Simulation summary

[HSE06] B5 Ga2 N6 P1 (space group R3m): average DOS within approximately ±0.4 eV of the Fermi level = 0.012 states/eV per atom
[HSE06] Ca1 In1 La2 (space group P4/mmm): average DOS within approximately ±0.4 eV of the Fermi level = 0.755 states/eV per atom
[PBEsol] MnAgIn2Se2S2 (space group Fmm2): average DOS within approximately ±0.4 eV of the Fermi level = 0.301 states/eV per atom, spin polarization near the Fermi level = -51.49 %, maximum spin magnetic moment on a single atom = 3.788 μB, formation energy referenced to the I-42m phases of MnAgIn2Se4 and MnAgIn2S4 = 2.514 meV per atom
[vdW-DF-cx] Mo3 Se3 Te5 Ti1 (space group P1), Sb_Se center (next to 1 Mo and 2 Ti), 1 of 6 replaced: average DOS within approximately ±0.4 eV of the Fermi level = 0.521 states/eV per atom